compound; space group; system; functional; CBM depth below vacuum [eV]
gallium aluminum phosphide Ga3AlP4; P-43m, cubic; (110) surface plane, Ga2P2-terminated, with GaAlP2 beneath, from the bulk band edges; DFT-r2SCAN; 3.80